First-principles data

## monoclinic Sr3In4Ge2 (C2/m, #12)
r2SCAN results
calculated electronic band gap: 0.0 eV

## monoclinic C4H8Cl3NO (Cc, #9)
r2SCAN+rVV10 results
energy above hull (E_hull): 285 meV per atom
crystal binding energy relative to isolated atoms: 3.92 eV atom⁻¹
density ρ: 1.58 g/cc

## rhombohedral Li2NiSn3O8 (R-3m, #166)
r2SCAN+U shifted to the HSE06 gap results
threshold energy for direct absorption of 1 per micrometer: 4.76 eV
calculated offset of the absorption onset above the band gap: 1.21 eV
threshold energy for direct absorption of 10 per micrometer: 5.23 eV
direct-transition absorption coefficient α(589 nm): 0.00 per μm
theoretical maximum power conversion efficiency of a 0.5 μm thick solar cell from direct absorption: 0.0 %

## HoAu2Si2 (I4/mmm)
r2SCAN results
ħω_p (intraband, unscreened): 5.04 eV
lowest principal unscreened plasma frequency: 4.96 eV
first (lowest) plasmon energy: 15.49 eV
total solar absorptance of an opaque surface: 45 %
luminous transmittance of a 10 nm thick film: 24 %
hyperbolic window width: 0.00 eV